Compound & Symmetry & System & Theory & Remark & Result \\
\hline
Ga3Al2N4P & R3m & +2.4% uniaxial strain along [0001], other dimensions held & DFT (r2SCAN) & - & density of states within about 0.2 eV of the Fermi energy 0.061 states/eV per atom; strain energy Es 7.563 meV/atom; tension-positive uniaxial stress 8.198 GPa \\
AlCo3 & #221 & +1.5% isotropic strain within the (001) plane & DFT-PBEsol & - & density of states within about 0.2 eV of the Fermi energy 1.597 states/eV per atom; mean carrier speed at the Fermi energy 1.585 10⁵ m/s; spin polarisation in the vicinity of the Fermi level -76.66 %; maximum site-projected spin moment 1.383 μB; MAE (positive for easy axis) 0.023 meV/atom; E_MCA/V (easy axis positive) 0.334 MJ/m³ \\
Cu3Au-type Ni3Sn & - & - & DFT (r2SCAN) & - & density of states within about 0.2 eV of the Fermi energy 0.678 states/eV per atom; mean carrier speed at the Fermi energy 1.501 10⁵ m/s; polycrystalline shear modulus in the Voigt-Reuss-Hill approximation 86.83 GPa; VRH-averaged elastic modulus E 225.4 GPa; elastic stiffness c11 269.0 GPa; elastic stiffness c12 144.8 GPa \\
Ru7V & #187 & - & optB86b-vdW & - & density of states within about 0.2 eV of the Fermi energy 1.018 states/eV per atom \\
AsSc4Se3 & #139 & - & DFT (r2SCAN) & - & density of states within about 0.2 eV of the Fermi energy 0.485 states/eV per atom; polycrystalline shear modulus in the Voigt-Reuss-Hill approximation 51.14 GPa; VRH-averaged elastic modulus E 128.3 GPa; elastic stiffness c11 208.2 GPa; elastic stiffness c12 31.81 GPa; elastic stiffness c13 31.27 GPa \\
TiWMn4 & F-43m & - & DFT-PBEsol & - & density of states within about 0.2 eV of the Fermi energy 1.574 states/eV per atom \\
NbSi4Ti2V & #47 & -4.5% biaxial strain parallel to (010), zero out-of-plane strain & OFR2 & - & density of states within about 0.2 eV of the Fermi energy 0.444 states/eV per atom; strain energy Es 91.38 meV/atom; mean biaxial stress (tension positive) -25.53 GPa \\
RuCo6 & C2/m & +1% biaxial strain in the (100) plane & DFT-PBEsol & - & density of states within about 0.2 eV of the Fermi energy 1.459 states/eV per atom; spin polarisation in the vicinity of the Fermi level -29.31 %; maximum site-projected spin moment 1.717 μB; mean biaxial stress (tension positive) 3.129 GPa \\
Zr2Co3Ni & R-3m & - & DFT (r2SCAN) & - & density of states within about 0.2 eV of the Fermi energy 1.219 states/eV per atom \\
NNb2Zr & #129 & - & PBEsol+SOC & - & density of states within about 0.2 eV of the Fermi energy 0.732 states/eV per atom \\
AlInPt & #129 & +0.75% uniaxial strain parallel to [100] & DFT (LDA) & - & density of states within about 0.2 eV of the Fermi energy 0.389 states/eV per atom \\
CoGaGe & P4/nmm & - & DFT (r2SCAN) & - & density of states within about 0.2 eV of the Fermi energy 0.309 states/eV per atom; spin polarisation in the vicinity of the Fermi level 10.85 %; maximum site-projected spin moment 0.728 μB \\
CuIrMnZn & #216 & - & DFT (r2SCAN) & not the ground state & density of states within about 0.2 eV of the Fermi energy 0.387 states/eV per atom; mean carrier speed at the Fermi energy 6.362 10⁵ m/s; spin polarisation in the vicinity of the Fermi level -13.50 %; maximum site-projected spin moment 3.724 μB \\
CoRu2Sb & #225 & - & optB88-vdW+SOC & - & density of states within about 0.2 eV of the Fermi energy 1.057 states/eV per atom; maximum site-projected spin moment 1.609 μB; maximum absolute m_orb over all atomic sites 0.131 μB \\
FeNi4Pd3 & #139 & - & PBEsol+SOC & - & density of states within about 0.2 eV of the Fermi energy 1.014 states/eV per atom; maximum site-projected spin moment 2.966 μB; maximum absolute m_orb over all atomic sites 0.052 μB \\
STe5Ti3 & #156 & constrained to the Hf3STe5 lattice & v2-sregTM & - & density of states within about 0.2 eV of the Fermi energy 0.498 states/eV per atom \\
GePPd2Sr & #107 & - & hybrid DFT (HSE06) & - & density of states within about 0.2 eV of the Fermi energy 0.310 states/eV per atom \\
AlGa2 & #139 & - & DFT (r2SCAN) & - & density of states within about 0.2 eV of the Fermi energy 0.370 states/eV per atom; mean carrier speed at the Fermi energy 13.14 10⁵ m/s \\
MnMoTaV & #131 & - & DFT (LDA) & - & density of states within about 0.2 eV of the Fermi energy 0.666 states/eV per atom \\
beta-dichromium nitride & #162 & -1.6% uniaxial strain parallel to [0001] & DFT (LDA) & - & density of states within about 0.2 eV of the Fermi energy 1.006 states/eV per atom \\
C5HfTi3W & #160 & at 2 GPa & LAK & - & density of states within about 0.2 eV of the Fermi energy 0.198 states/eV per atom \\
W2VSe6 & Cm & - & mBEEF & - & density of states within about 0.2 eV of the Fermi energy 0.440 states/eV per atom \\
AgMn2Ta3 & #123 & constrained to the Hf3Mn2Ag lattice & rev-vdW-DF2 & - & density of states within about 0.2 eV of the Fermi energy 0.848 states/eV per atom \\
Au6InLa2 & #225 & constrained to the Sr2Au6In lattice & DFT-PBEsol & doubtful & density of states within about 0.2 eV of the Fermi energy 0.562 states/eV per atom \\